Calculated properties

Task: estimate the r2SCAN molecular dynamics result for the recoil ejection of HfF4 from the surface of fluorinated monoclinic HfO2(-111), with 18.3 F per nm², then modified (O replaced by 2 F: 2.3 per nm²) (recoil of 10.42 eV along the outward normal given to the entire HfF₄ group with the ligands it shares with neighbours, 3 Hf–F and 2 F–Hf surface bonds, Hf 1.52 Å beneath the top atom, cell area 1.31 nm², 0 K, one trajectory) (remark: may be off, as the trajectory didn't conserve energy well).
Answer: perpendicular kinetic energy E_⊥ of HfF₄ at 286.74 fs 0.30 eV, perpendicular kinetic energy E_⊥ of HfF₄ at 398.74 fs 0.27 eV and perpendicular kinetic energy E_⊥ of HfF₄ at 436.27 fs 0.35 eV